Computed values

* Sn4SiCGe4 (P1, no. 1), at p = 2 GPa: hybrid DFT (HSE06) calculated band gap Eg 0.6 eV